Simulation summary

[r²SCAN+rVV10] AgTi4SnC2 [P-6m2], on the lattice of MgTi4SnC2: density of electronic states g(E) within roughly 0.2 eV on either side of the Fermi level = 0.579 states/eV per atom